Calculated properties

According to HLE17, an isolated sheet of triclinic YAsS4 [No. 2] (1 layer thick) has a theoretical band gap of 2.09 eV.